Computed values

W(110) under 3% of biaxial compression by r²SCAN+rVV10 → work function 5.1 eV
(101) Rh2Si surface [#62], outer planes as cut: Si/Rh/Rh/Si at depths of 0.0/0.4/1.2/1.5 Å, axes: 5.5 × 3.9 × 7.4 Å by RPBE//rev-vdW-DF2 (remark: not checked against measurements) → work function 4.4 eV
clean (111) surface of copper by r²SCAN on r²SCAN+rVV10 geometries → work function 4.8 eV
(111) PtAl2 surface [#225], outer planes as cut: Pt/Al/Al/Pt at depths of 0.0/0.9/2.6/3.4 Å by RPBE//rev-vdW-DF2 (remark: not checked against measurements) → work function 4.4 eV